Q: What does r²SCAN give for O4 Ru1 Ti1 [Cmmm, no. 65]?
A: The bulk modulus K is 252 GPa.

Task: estimate the r²SCAN+U result for Mg3 Ni1 O4 [Pm-3m, no. 221].
Answer: Pugh ratio (K/G) 1.36, P-wave velocity V<sub>P</sub> 8.89 km/s, v<sub>t</sub> 5.42 km/s, average acoustic velocity 5.99 km/s, Debye temperature (Θ<sub>D</sub>) 849 K and minimum lattice thermal conductivity κ<sub>min</sub> 2.5 W/m-K

Q: What does HSE06 give for C17H14N2O3 [P-1]?
A: The calculated bandgap energy is 2.94 eV.

Q: What does r²SCAN give for Y2RuAl3 [P63/mmc]?
A: The CIELAB lightness L* is 78, the redness (a*) is -2, the b* is 4 and the chroma (C*<sub>ab</sub>) is 5.

Task: estimate the r²SCAN result for K<sub>2</sub>Mg[B<sub>6</sub>O<sub>7</sub>(OH)<sub>6</sub>]<sub>2</sub>·4H<sub>2</sub>O [P-1, no. 2].
Answer: Pugh ratio (K/G) 1.56, P-wave velocity V<sub>P</sub> 4.77 km/s, v<sub>t</sub> 2.81 km/s, average acoustic velocity 3.11 km/s, Debye temperature (Θ<sub>D</sub>) 443 K and minimum lattice thermal conductivity κ<sub>min</sub> 1.3 W/m-K

Q: What does HSE06 give for BaSc2S3 [P-3m1]?
A: The calculated bandgap energy is 0.00 eV.

Q: What does r²SCAN give for Cu1 Sc6 Sn2 [P-62m, no. 189]?
A: The magnetic moment is 0.49 μB per atom.

Task: estimate the r²SCAN result for Ga1 Th2 [I4/mcm, no. 140].
Answer: partial DOS of Th 6d states at E<sub>F</sub> per eV and Th atom 0.73, partial DOS of Th 5f states at E<sub>F</sub> per eV and Th atom 0.21, partial DOS of Ga 4s states at E<sub>F</sub> per eV and Ga atom 0.047 and partial DOS of Ga 4p states at E<sub>F</sub> per eV and Ga atom 0.44

Q: What does r²SCAN+rVV10 give for Bi1 Hg1 Sb1 [I4mm, no. 107]?
A: The Re(ε) at 633 nm is -17 and the imaginary part of the relative permittivity at 633 nm is 25.

Q: What does r²SCAN+rVV10 give for Br4 Cu1 Hg1 Tl1 [P2<sub>1</sub>/m, no. 11]?
A: The Hg 5d-band center vs. VBM (occupied states) is -6.36 eV, the Br 4p electron count per atom (filled states) is 5.5 and the Br 4p-band center vs. VBM (occupied states) is -2.30 eV.

Task: estimate the r²SCAN result for ordered Hf<sub>0.5</sub>Zr<sub>0.5</sub>Al [P4/mmm, no. 123].
Answer: partial DOS of Hf 5d states at E<sub>F</sub> per eV and Hf atom 0.93, partial DOS of Zr 4d states at E<sub>F</sub> per eV and Zr atom 1.02 and partial DOS of Al 3p states at E<sub>F</sub> per eV and Al atom 0.25

Q: What does r²SCAN + spin-orbit coupling give for CaMg3Si3O10 [P-1]?
A: The valence-band spin splitting is 0.00 meV, the spin-splitting parameter α of the valence band is 0.00 eV Å, the CB spin splitting is 0.00 meV and the spin-splitting coefficient α for conduction electrons is 0.00 eV Å.

Task: estimate the r²SCAN+rVV10 result for Br2 Cl2 Cu1 K2 [Cmmm, no. 65].
Answer: formation energy per atom -1.48 eV per atom

Task: estimate the r²SCAN+U result for Na1 O5 Ti1 U1 [C2/c, no. 15].
Answer: magnitude of the Ti quadrupole coupling constant 15.1 MHz and highest nuclear quadrupole resonance frequency of titanium 3.10 MHz

Q: What does r²SCAN give for K6Pb2O5 [P-1]?
A: The bulk modulus K is 26 GPa.

Task: estimate the r²SCAN result for Ag7 Mg1 Sr2 [P-4m2, no. 115].
Answer: CIELAB lightness L* 90, redness (a*) -2, b* 4 and chroma (C*<sub>ab</sub>) 5

Q: What does r²SCAN give for Er1 Ga4 Ti2 [I4/mmm, no. 139]?
A: The bulk resistivity times mean free path along the axis where the product is largest is 23.1 ×10⁻¹⁶ Ω m².

Task: estimate the r²SCAN result for Mn1 Ni4 Si1 [C2/m, no. 12].
Answer: largest sphere-integrated spin magnetisation 3.36 Bohr magnetons

Task: estimate the r²SCAN result for Ca2 Ga3 [Fdd2, no. 43].
Answer: Re(ε) at 633 nm -7.7 and imaginary part of the relative permittivity at 633 nm 23

Task: estimate the r²SCAN+rVV10 shifted to the HSE06 gap result for Au2 Cs2 P2 S6 [C2/m, no. 12].
Answer: calculated absorption onset relative to the band gap 0.47 eV, energy at which direct absorption first reaches 10 per micrometre 3.93 eV, absorption coefficient at 589 nm from direct transitions 0.00 per μm and maximum theoretical PV efficiency for a 0.5-micrometer-thick absorber (direct absorption only) 3.7 %

Task: estimate the r²SCAN result for B2 Fe5 Ti2 W1 [P4/mbm, no. 127].
Answer: volume-normalized absorption cross section of a small nanosphere in water (400–700 nm) 7.3 μm²/μm³ and volume-normalized absorption cross section of a small nanosphere in water (700–1350 nm) 1.6 μm²/μm³

Q: What does r²SCAN give for dititanium oxide [Pnnm, no. 58]?
A: The bulk resistivity times mean free path along the axis where the product is largest is 56.1 ×10⁻¹⁶ Ω m².

Task: estimate the r²SCAN result for C1 Li1 O7 P1 Sn1 [P2<sub>1</sub>/m, no. 11].
Answer: electron effective mass 0.75 m_0

Q: What does r²SCAN give for YPdAu2 [Pmmn]?
A: The reflectance (λ = 450 nm) is 45 %, the reflectance (λ = 550 nm) is 46 %, the reflectance (λ = 633 nm) is 49 % and the reflectance (λ = 650 nm) is 51 %.

Q: What does r²SCAN give for Fe1 La1 Ni1 [Imma, no. 74]?
A: The bulk modulus K is 86 GPa.

Task: estimate the r²SCAN result for Li4 S4 Sb1 [Cmcm, no. 63].
Answer: magnetic moment 0.00 μB per atom

Task: estimate the r²SCAN result for ordered Hf<sub>0.5</sub>Ti<sub>0.5</sub>Rh [P4/mmm, no. 123].
Answer: shortest Hf–Rh bond length 2.76 Å and shortest Ti–Rh bond length 2.76 Å

Q: What does r²SCAN+rVV10 give for Br6 Cs1 Hg1 Sc1 [P312, no. 149]?
A: The average Bader charge of Cs is 0.88 e, the average Bader charge of Hg is 0.80 e, the average Bader charge of Sc is 1.94 e and the average Bader charge of Br is -0.60 e.

Q: What does r²SCAN give for ordered MgIn<sub>0.5</sub>Al<sub>0.5</sub> [P4/mmm, no. 123]?
A: The magnitude of the In quadrupole coupling constant is 54.8 MHz, the highest nuclear quadrupole resonance frequency of indium is 9.13 MHz, the principal component of the electric field gradient at the aluminum site is -0.74 ×10²¹ V/m², the Al quadrupolar asymmetry parameter η<sub>Q</sub> is 0.00, the magnitude of the Al quadrupole coupling constant is 2.63 MHz and the highest nuclear quadrupole resonance frequency of aluminum is 0.789 MHz.

Q: What does r²SCAN give for B1 Ir1 Pd1 [Fdd2, no. 43]?
A: The shear modulus μ is 76.4 GPa, the E-modulus is 208 GPa, the Poisson coefficient is 0.36, the mass density is 13.8 g cm⁻³, the bulk modulus (K) is 249 GPa and the A<sub>U</sub> is 1.1.

Task: estimate the r²SCAN+U result for Ce1 F4 Rb1 [Pnma, no. 62].
Answer: hole effective mass along b 19 m_0

Task: estimate the r²SCAN result for ordered Ga<sub>0.375</sub>Al<sub>0.625</sub> [Fmmm, no. 69].
Answer: stiffness coefficient c<sub>11</sub> 103 GPa, stiffness coefficient c<sub>12</sub> 65.7 GPa, stiffness coefficient c<sub>13</sub> 59.2 GPa, stiffness coefficient c<sub>22</sub> 110 GPa, stiffness coefficient c<sub>23</sub> 70.9 GPa and stiffness coefficient c<sub>33</sub> 103 GPa